Relaxed structures from a DFT study of these cases:
- a layer of atomic F on the Si/Ti-terminated Ti5Si3(0001) surface; 10.4 F atoms/nm²
- subsurface interstitial F under the Si/Ti-terminated Ti5Si3(0001) surface
- inward diffusion of F at the Si/Ti-terminated Ti5Si3(0001) surface
- outward diffusion of F at the Si/Ti-terminated Ti5Si3(0001) surface
- the transition state for diffusion of F into the Si/Ti-terminated Ti5Si3(0001) surface

They can include metastable forms, forms that only their symmetry keeps from distorting, and reference structures, such as a clean host or a free molecule. Many lattices were held, and may come from another functional. Learned potentials proposed many of the starting structures, and made any amorphous part.

A slab (5 F, 18 Si and 28 Ti atoms), relaxed in rev-vdW-DF2 with the first 16 atoms held:
51
Lattice="7.4436 0 0 -3.7218 6.4463 0 0 0 26.3" pbc="T T F"
Si 2.915 0 5.5
Ti 5.585 0 5.5
Ti 0.929 1.609 5.5
Si -1.458 2.524 5.5
Si 2.264 3.922 5.5
Ti -2.793 4.837 5.5
Ti 3.722 2.149 6.776
Ti 0 4.298 6.776
Ti 1.858 0 8.052
Si 4.529 0 8.052
Ti -0.929 1.609 8.052
Si 1.458 2.524 8.052
Si -2.264 3.922 8.052
Ti 2.793 4.837 8.052
Ti 3.722 2.149 9.328
Ti 0 4.298 9.328
Si 2.914 0 10.587
Ti 5.592 0 10.631
Ti 0.921 1.601 10.601
Si -1.462 2.531 10.61
Si 2.26 3.915 10.611
Ti 4.641 4.845 10.603
Ti 3.72 2.134 11.877
Ti -0.003 4.311 11.879
Si 1.452 2.529 13.135
Si 5.173 3.915 13.136
Ti -1.871 6.445 13.115
Si 4.513 0.001 13.233
Ti 6.512 1.601 13.152
Ti 2.789 4.843 13.155
Ti 3.699 2.185 14.449
Ti -0.014 4.261 14.443
Ti 0.868 1.575 15.593
Ti 4.585 4.876 15.59
Si -0.827 6.445 15.666
Si 5.93 2.564 15.803
Si 2.221 3.858 15.849
Ti 1.861 6.432 15.787
Ti 3.726 2.011 17.128
Ti -0.044 4.383 17.075
Si 1.415 2.535 17.973
Si 5.126 3.928 17.989
Ti 1.694 0.004 18.378
Si 0.598 6.398 18.398
Ti -0.972 1.76 18.47
Ti 2.775 4.623 18.729
F 3.511 6.441 19.182
F 1.244 5.861 19.876
F 2.167 0.015 20.119
F -1.14 2.248 20.18
F 2.955 3.837 20.313

A slab (5 F, 18 Si and 28 Ti atoms), relaxed in rev-vdW-DF2 with the first 16 atoms held:
51
Lattice="7.4436 0 0 -3.7218 6.4463 0 0 0 26.3" pbc="T T F"
Si 2.915 0 5.5
Ti 5.585 0 5.5
Ti 0.929 1.609 5.5
Si -1.458 2.524 5.5
Si 2.264 3.922 5.5
Ti -2.793 4.837 5.5
Ti 3.722 2.149 6.776
Ti 0 4.298 6.776
Ti 1.858 0 8.052
Si 4.529 0 8.052
Ti -0.929 1.609 8.052
Si 1.458 2.524 8.052
Si -2.264 3.922 8.052
Ti 2.793 4.837 8.052
Ti 3.722 2.149 9.328
Ti 0 4.298 9.328
Ti 0.922 1.598 10.591
Si 5.984 2.527 10.598
Si 2.259 3.912 10.62
Ti 4.642 4.843 10.613
Si -0.805 6.445 10.592
Ti 1.873 6.443 10.618
Ti 3.73 2.137 11.876
Ti -0.013 4.305 11.881
Ti 6.511 1.601 13.135
Si 1.456 2.52 13.106
Ti -1.866 6.439 13.128
Si 5.173 3.909 13.186
Ti 2.793 4.836 13.172
Si 0.802 6.44 13.201
Ti 3.681 2.152 14.433
Ti 0.012 4.263 14.424
Ti 0.886 1.554 15.566
Si 5.938 2.506 15.702
Ti 4.618 4.846 15.742
Si -0.8 6.435 15.692
Si 2.237 3.848 15.802
Ti 1.856 6.404 15.768
Ti -0.052 4.267 16.992
Ti 3.737 2.093 17.124
Si 1.416 2.496 17.963
Ti -2.04 6.427 18.108
Si -2.211 3.841 18.205
Si 0.551 6.371 18.232
Ti 6.502 1.625 18.362
Ti 2.68 4.694 18.475
F 3.666 6.388 19.15
F -1.929 4.873 19.601
F 1.249 5.952 19.743
F -1.125 2.13 20.085
F 2.895 3.918 20.093

A slab (5 F, 18 Si and 28 Ti atoms), relaxed in rev-vdW-DF2 with the first 16 atoms held:
51
Lattice="7.4436 0 0 -3.7218 6.4463 0 0 0 26.3" pbc="T T F"
Si 2.915 0 5.5
Ti 5.585 0 5.5
Ti 0.929 1.609 5.5
Si -1.458 2.524 5.5
Si 2.264 3.922 5.5
Ti -2.793 4.837 5.5
Ti 3.722 2.149 6.776
Ti 0 4.298 6.776
Ti 1.858 0 8.052
Si 4.529 0 8.052
Ti -0.929 1.609 8.052
Si 1.458 2.524 8.052
Si -2.264 3.922 8.052
Ti 2.793 4.837 8.052
Ti 3.722 2.149 9.328
Ti 0 4.298 9.328
Si 2.926 0 10.62
Ti 5.598 0 10.591
Ti 0.928 1.598 10.613
Si -1.457 2.527 10.593
Si 2.263 3.918 10.598
Ti -2.794 4.847 10.617
Ti 3.727 2.162 11.876
Ti -0.001 4.283 11.881
Si 4.532 0.001 13.108
Ti -0.923 1.612 13.13
Ti 2.8 4.839 13.136
Ti 1.858 0.001 13.171
Si 1.47 2.526 13.187
Si -2.258 3.921 13.2
Ti 3.738 2.113 14.434
Ti 0.021 4.324 14.424
Ti 1.932 6.437 15.569
Ti 0.934 1.578 15.744
Si -1.455 2.536 15.695
Si 2.3 3.89 15.703
Si 2.989 0.014 15.801
Ti -2.756 4.853 15.765
Ti 0.047 4.269 16.993
Ti 3.755 2.189 17.123
Si 0.846 6.425 17.962
Ti -0.831 1.467 18.109
Si 1.494 2.612 18.208
Si -2.079 3.738 18.229
Ti 2.781 4.819 18.363
Ti -1.694 6.422 18.465
F -3.651 6.427 19.15
F 0.457 2.342 19.602
F -2.063 4.549 19.74
F 2.588 0.553 20.085
F 2.433 4.405 20.085

A slab (5 F, 18 Si and 28 Ti atoms), relaxed in rev-vdW-DF2 with the first 16 atoms held:
51
Lattice="7.4436 0 0 -3.7218 6.4463 0 0 0 26.3" pbc="T T F"
Si 2.915 0 5.5
Ti 5.585 0 5.5
Ti 0.929 1.609 5.5
Si -1.458 2.524 5.5
Si 2.264 3.922 5.5
Ti -2.793 4.837 5.5
Ti 3.722 2.149 6.776
Ti 0 4.298 6.776
Ti 1.858 0 8.052
Si 4.529 0 8.052
Ti -0.929 1.609 8.052
Si 1.458 2.524 8.052
Si -2.264 3.922 8.052
Ti 2.793 4.837 8.052
Ti 3.722 2.149 9.328
Ti 0 4.298 9.328
Si 2.92 0 10.604
Ti 5.595 0 10.618
Ti 0.924 1.601 10.618
Si -1.46 2.529 10.604
Si 2.262 3.918 10.604
Ti -2.797 4.845 10.618
Ti 3.722 2.149 11.878
Ti 0 4.297 11.878
Ti 1.846 0 13.149
Ti -0.923 1.599 13.149
Ti 2.799 4.848 13.149
Si 4.514 0 13.169
Si 1.465 2.537 13.17
Si -2.257 3.909 13.169
Ti 3.722 2.148 14.451
Ti 0 4.297 14.451
Ti 5.61 0 15.631
Ti 0.917 1.588 15.632
Ti -2.805 4.858 15.631
Si 2.989 -0.001 15.763
Si -1.495 2.588 15.763
Si 2.227 3.857 15.761
F 0 0 16.726
Ti 3.721 2.149 17.122
Ti 0.001 4.297 17.122
Si 4.538 0 18.124
Si 1.452 2.515 18.126
Si -2.269 3.93 18.124
Ti 6.457 1.707 18.691
Ti 2.736 4.74 18.689
Ti -1.75 6.445 18.692
F 0 0.001 19.281
F 6.193 2.164 20.381
F 2.475 4.285 20.38
F -1.224 6.442 20.382

A slab (5 F, 18 Si and 28 Ti atoms), relaxed in rev-vdW-DF2 with the first 16 atoms held:
51
Lattice="7.4436 0 0 -3.7218 6.4463 0 0 0 26.3" pbc="T T F"
Si 2.915 0 5.5
Ti 5.585 0 5.5
Ti 0.929 1.609 5.5
Si -1.458 2.524 5.5
Si 2.264 3.922 5.5
Ti -2.793 4.837 5.5
Ti 3.722 2.149 6.776
Ti 0 4.298 6.776
Ti 1.858 0 8.052
Si 4.529 0 8.052
Ti -0.929 1.609 8.052
Si 1.458 2.524 8.052
Si -2.264 3.922 8.052
Ti 2.793 4.837 8.052
Ti 3.722 2.149 9.328
Ti 0 4.298 9.328
Si 2.923 0 10.61
Ti 0.926 1.598 10.601
Si -1.458 2.524 10.587
Si 2.26 3.915 10.612
Ti -2.797 4.843 10.631
Ti 1.875 6.442 10.603
Ti 3.735 2.153 11.879
Ti -0.012 4.289 11.878
Ti 6.517 1.603 13.115
Si 1.463 2.522 13.135
Si 0.803 6.438 13.138
Si -2.257 3.909 13.233
Ti 2.799 4.838 13.155
Ti -1.87 6.44 13.15
Ti 3.696 2.12 14.443
Ti 0.042 4.296 14.449
Ti 0.929 1.54 15.596
Ti 1.93 6.409 15.591
Si 5.994 2.507 15.668
Si 2.23 3.854 15.849
Ti 4.639 4.829 15.788
Si -0.745 6.417 15.8
Ti 3.813 2.15 17.074
Ti -0.118 4.233 17.127
Si 1.487 2.495 17.975
Si 0.837 6.403 17.992
Ti -0.848 1.472 18.379
Si 5.239 3.718 18.39
Ti 2.005 0.038 18.465
Ti 2.616 4.718 18.731
F 3.82 6.267 19.188
F 4.455 4.013 19.871
F -1.075 1.894 20.118
F 2.516 0.138 20.174
F 1.847 4.476 20.316

A slab (5 F, 18 Si and 28 Ti atoms), relaxed in rev-vdW-DF2 with the first 16 atoms held:
51
Lattice="7.4436 0 0 -3.7218 6.4463 0 0 0 26.3" pbc="T T F"
Si 2.915 0 5.5
Ti 5.585 0 5.5
Ti 0.929 1.609 5.5
Si -1.458 2.524 5.5
Si 2.264 3.922 5.5
Ti -2.793 4.837 5.5
Ti 3.722 2.149 6.776
Ti 0 4.298 6.776
Ti 1.858 0 8.052
Si 4.529 0 8.052
Ti -0.929 1.609 8.052
Si 1.458 2.524 8.052
Si -2.264 3.922 8.052
Ti 2.793 4.837 8.052
Ti 3.722 2.149 9.328
Ti 0 4.298 9.328
Si 2.927 0 10.6
Ti 5.6 0 10.623
Ti 0.922 1.596 10.623
Si -1.463 2.535 10.599
Si 2.258 3.911 10.599
Ti -2.8 4.85 10.623
Ti 3.722 2.149 11.881
Ti 0 4.297 11.881
Ti 1.877 0 13.102
Ti -0.938 1.625 13.102
Ti 2.784 4.821 13.102
Si 4.5 0 13.164
Si 1.472 2.55 13.164
Si -2.249 3.896 13.163
F 0 0 14.385
Ti 3.722 2.149 14.469
Ti 0 4.297 14.47
Ti 5.589 0 15.693
Ti 0.928 1.606 15.693
Ti -2.794 4.839 15.692
Si 2.963 0 15.819
Si -1.481 2.566 15.822
Si 2.241 3.88 15.819
Ti 3.722 2.148 17.131
Ti 0.001 4.298 17.131
Si 4.538 0 18.113
Si 1.453 2.517 18.113
Si -2.268 3.929 18.111
Ti 1.887 0.001 18.57
Ti -0.944 1.636 18.575
Ti 2.78 4.812 18.57
F 0 0 19.359
F -1.22 2.117 20.271
F 2.506 4.325 20.266
F -1.277 6.445 20.266
